CHCHCHCCH adsorbed on the Co/Si-terminated CoSi2(110) surface by rev-vdW-DF2 → shortest C-Si distance (adsorbate C, surface Si) 1.86 Å, shortest C-Co distance (adsorbate C, surface Co) 2.08 Å, adsorbate C–H bond length 1.10 Å, maximum C–C bond distance in the adsorbate 1.44 Å